According to DFT (r2SCAN), AgTiIO6 [P312] has a net moment of 0.00 μB/atom.